{"formula": "Zr3Ti5N8", "sg": "R-3m", "case": "C substituting for N (site 3 of 4), 4.17% C", "xc": "r²SCAN", "electronic DOS in a window of about ±0.4 eV centered on the Fermi energy [states/eV per atom]": 0.370}
{"formula": "HfTiMo2N2", "sg": "Pm", "xc": "r2SCAN+SOC", "electronic DOS in a window of about ±0.4 eV centered on the Fermi energy [states/eV per atom]": 0.438}
{"formula": "Y8SbTe4Se3", "sg": "#166", "case": "S_{Te} center (site 1 of 2), 1 in 8", "xc": "GGA-PBEsol", "electronic DOS in a window of about ±0.4 eV centered on the Fermi energy [states/eV per atom]": 0.443}
{"formula": "Al2V3Ti5N6", "sg": "#156", "xc": "TASK", "remark": "doubtful: the cells may be in different spin or electronic states, so their differences needn't come from the stated change", "electronic DOS in a window of about ±0.4 eV centered on the Fermi energy [states/eV per atom]": 0.500}
{"formula": "Nb4O5", "sg": "P42/nmc", "case": "Fe substituting for Nb, 1 in 16", "xc": "HSEsol", "remark": "doubtful: the cells may be in different spin or electronic states, so their differences needn't come from the stated change", "electronic DOS in a window of about ±0.4 eV centered on the Fermi energy [states/eV per atom]": 0.072}
{"formula": "Nb2TiC2", "sg": "#15", "case": "Ag_{Ti} center, 1 in 6", "xc": "r²SCAN", "electronic DOS in a window of about ±0.4 eV centered on the Fermi energy [states/eV per atom]": 0.442}
{"formula": "Pt3Ni5GeSi3", "sg": "Pm", "case": "neutral Pt vacancy (10-fold site), 24-atom cell", "xc": "TM", "electronic DOS in a window of about ±0.4 eV centered on the Fermi energy [states/eV per atom]": 0.271}
{"formula": "Nb5TaC3", "sg": "#146", "xc": "HSE", "electronic DOS in a window of about ±0.4 eV centered on the Fermi energy [states/eV per atom]": 0.259}
{"formula": "1T-SiTe2", "case": "Au_{Si} center, 25% Au", "xc": "HSE", "electronic DOS in a window of about ±0.4 eV centered on the Fermi energy [states/eV per atom]": 0.429}
{"formula": "AlFeRu2", "sg": "#166", "case": "Hf_{Fe} center, 1 in 8", "xc": "vdW-DF2", "electronic DOS in a window of about ±0.4 eV centered on the Fermi energy [states/eV per atom]": 0.735, "DOS spin polarization near EF [%]": 2.29, "total spin magnetic moment of the cell [Bohr magnetons]": 3.002, "largest local spin magnetic moment μ_spin [Bohr magnetons]": 2.522}
{"formula": "Zn3CoTi4", "sg": "#123", "case": "neutral Co_{Zn} center (next to 8 Ti and 6 Zn), 32-atom cell", "xc": "r2SCAN+rVV10", "remark": "doubtful: the cells may be in different spin or electronic states, so their differences needn't come from the stated change", "electronic DOS in a window of about ±0.4 eV centered on the Fermi energy [states/eV per atom]": 0.676, "total spin magnetic moment of the cell [Bohr magnetons]": 6.322}
{"formula": "Al3Ti", "sg": "#139", "case": "Sc_{Al} center (site 2 of 5), 4.17% Sc", "xc": "rMS-RPBEl", "electronic DOS in a window of about ±0.4 eV centered on the Fermi energy [states/eV per atom]": 0.464}
{"formula": "Au3Pd2La2", "sg": "#12", "xc": "r2SCAN+D3(BJ)", "electronic DOS in a window of about ±0.4 eV centered on the Fermi energy [states/eV per atom]": 0.450}
{"formula": "Ni4PtFe3", "sg": "#166", "case": "neutral V_{Ni} center (next to 6 Fe and 6 Ni), 32-atom cell", "xc": "r2SCAN+rVV10", "electronic DOS in a window of about ±0.4 eV centered on the Fermi energy [states/eV per atom]": 0.792, "DOS spin polarization near EF [%]": -66.06, "largest local spin magnetic moment μ_spin [Bohr magnetons]": 3.083}
{"formula": "Ta4W3Ru", "sg": "Pmmm", "case": "neutral Ta vacancy (next to 8 W), 32-atom cell", "xc": "GGA-PBEsol", "electronic DOS in a window of about ±0.4 eV centered on the Fermi energy [states/eV per atom]": 0.623}
{"formula": "Al3VZr2", "sg": "#166", "xc": "LDA", "electronic DOS in a window of about ±0.4 eV centered on the Fermi energy [states/eV per atom]": 0.911}